Simulation summary

When intermetallic ScNbNi$_2$ (Pm) is calculated with PBE, the lattice constant a is 3.053 Å, the lattice constant b is 4.141 Å, the lattice constant c is 5.085 Å, the density is 6.895 g/cm³, the mean distance to the nearest neighbour is 2.620 Å and the β of the conventional cell is 107.0 °. When intermetallic TiTa$_2$ (P$\bar{3}$m1) is calculated with PBE, the calculated band gap is 0.0 eV. When Ruddlesden-Popper Sr2TiO4 (I4/mmm) (at 2 GPa) is calculated with WC (remark: doubtful), the mean electron effective mass is 0.57 electron masses. In experiments on PbS (Fm-3m), the smallest direct gap is 0.41 eV (rocksalt, 300 K). When galena (PbS) is calculated with mBJ, the calculated smallest direct gap is 1.210 eV. When tetragonal Ruddlesden-Popper Sr3Hf2O7 (I4/mmm) (+1.6% biaxial strain in the (001) plane, other dimensions held) is calculated with MACE-MPA-0+D3(BJ) (machine-learned potential), the energy relative to the unstrained cell is 7.916 meV/atom and the mean in-plane stress, positive in tension is 5.164 GPa. We ran PBEsol on intermetallic In$_3$Sn$_2$ (Fmmm) (+0.8% (001) biaxial strain) and found that its density of states within about 0.2 eV of the Fermi level is 0.510 states/eV per atom and its mean in-plane stress, positive in tension is 0.296 GPa. We ran PBE on ordered CoPdSi$_{0.5}$Ge$_{0.5}$ (P3m1) (at the lattice parameters of Co$_2$Ni$_2$SiGe) and found that its density of states within about 0.2 eV of the Fermi level is 0.644 states/eV per atom. We ran PBE on SrSnO3 (P4/mbm) and found that its formation energy is -2.2 eV per atom. When the titanium iridium oxide TiIrO$_4$ (Pmmm) is calculated with MACE-MPA-0 (machine-learned potential), the lowest optical phonon at the zone centre (negative if imaginary) is -206.9 cm⁻¹. We ran SevenNet-l3i5 (machine-learned potential) on intermetallic NiAg (R$\bar{3}$m) (uniaxial strain ∥ [0001]: +1%) and found that its lowest optical phonon at the zone centre (negative if imaginary) is 97.15 cm⁻¹. We ran LDA on SnGeSi (C2/m) (+1% biaxial strain in the (001) plane, other dimensions held) and found that its density of states within about 0.2 eV of the Fermi level is 0.051 states/eV per atom, its energy relative to the unstrained cell is 2.374 meV/atom and its mean in-plane stress, positive in tension is 1.540 GPa. When ordered ScIn$_{0.5}$Ga$_{0.5}$S$_3$ (Cm) (+2% (001) biaxial strain) is calculated with r2SCAN+rVV10, the calculated smallest direct gap is 2.062 eV. When CoCuRh₄O₈ (F4̄3m) (-2.25% uniaxial strain along [001]) is calculated with revPBE (remark: doubtful), the density of states within about 0.4 eV of the Fermi level is 0.404 states/eV per atom and the spin polarisation near the Fermi level is -27.10 %. When ordered HfS$_{0.5}$Se$_{0.75}$Te$_{0.75}$ (P3m1) is calculated with PBE+D3(BJ), the formation energy is -1.2 eV per atom. When Hf3MoNb2N6 (P-3m1) is calculated with WC, the volume is 11 Å³ per atom. We ran PBE on GeCr$_2$O$_4$ (Fd$\bar{3}$m) (remark: not the ground state) and found that its net magnetic moment is 0.9 μB per atom.